Calculated properties

formula  space group  method  result  lab value
CaBC  P-6m2  DFT-PBEsol  ρ 3.44 g/cm³; density of states at the Fermi level 0.26 per eV per atom  -
CuBr  Fm-3m  r²SCAN+rVV10  ρ 6.34 g/cm³; formation energy ΔEcp relative to the most competing phases 174 meV per atom; crystal binding energy relative to isolated atoms 2.99 eV atom⁻¹  CuBr (F-43m): cohesive energy = 134.8 kcal/mol (298 K); CuBr (zincblende, F-43m): density = 5.169 g/cm³ (single crystal, 300 K, X-ray density)
MgPdZn₂  Fm-3m  DFT (r2SCAN)  ρ 7.29 g/cm³; formation energy ΔEcp relative to the most competing phases 82 meV per atom; crystal binding energy relative to isolated atoms 2.56 eV atom⁻¹; density of states at the Fermi level 0.27 per eV per atom  -
Ti₃TaC₄  Pm-3m  DFT (r2SCAN)  ρ 7.43 g/cm³; crystal binding energy relative to isolated atoms 7.52 eV atom⁻¹; density of states at the Fermi level 0.21 per eV per atom  -